Calculations on Ag2Sn3PbAs6 in P1 with MACE-MPA-0 (machine-learned potential) yield an E_f of 0.02 eV atom⁻¹.

Calculations on cubic TiZr₃S in Pm3̄m with DFT (r2SCAN) yield an E_f of -0.47 eV atom⁻¹.

Calculations on tetragonal Ir₄TaCa₂Si₃ in P4̄m2 with MS2 (remark: doubtful: it includes the strain energy of another functional's geometry) yield an E_f of -0.67 eV atom⁻¹.

Calculations on trigonal Pt₂RhIr₃ in P3m1 with DFT (r2SCAN) yield an E_f of 0.08 eV atom⁻¹.

With hybrid DFT (HSE06), we obtain for trigonal In₂AgAuNi in P3m1 (remark: doubtful: it includes the strain energy of another functional's geometry) an E_f of -0.08 eV atom⁻¹.

With MS0, we obtain for rhombohedral Bi₂Au₃KRb₂ in R3̄m (remark: doubtful: it includes the strain energy of another functional's geometry) an E_f of -0.38 eV atom⁻¹.

With hybrid DFT (HSE06), we obtain for triclinic Sr₂Se₃ in P1̄ an E_f of -1.70 eV atom⁻¹.

Calculations on tetragonal Co₆TaZrSc₄ in I4/mmm with DFT (r2SCAN) yield an E_f of -0.33 eV atom⁻¹.

Calculations on cubic CuSi₂ in Fm3̄m with DFT (PBEsol) yield an E_f of 0.13 eV atom⁻¹.

Calculations on trigonal LaGeTeO₆ in P312 with RPA@r2SCAN yield an E_f of -1.99 eV atom⁻¹.

With OFR2, we obtain for trigonal Y₂CAt₂ in P3̄m1 (remark: doubtful: it includes the strain energy of another functional's geometry) an E_f of -1.12 eV atom⁻¹.

With hybrid DFT (HSE06), we obtain for cubic CuCo₄Se₈ in F4̄3m (remark: doubtful: it includes the strain energy of another functional's geometry) an E_f of -0.34 eV atom⁻¹.

Calculations on orthorhombic Ni₅Ti in Cmmm with DFT (r2SCAN) yield an E_f of -0.26 eV atom⁻¹.

With hybrid DFT (HSE06), we obtain for hexagonal Ni₇Pt in P6̄m2 (remark: doubtful: the cell isn't fully relaxed) an E_f of -0.15 eV atom⁻¹.

With BEEF-vdW, we obtain for orthorhombic Ti₂OF₅ in Imm2 an E_f of -3.42 eV atom⁻¹.

Calculations on orthorhombic calcium metaborate in Cccm with DFT (LDA) (remark: doubtful: it includes the strain energy of another functional's geometry) yield an E_f of -2.97 eV atom⁻¹. When CaB2O4 (orthorhombic, Pbcn) is measured, the formation enthalpy is -2031 kJ/mol.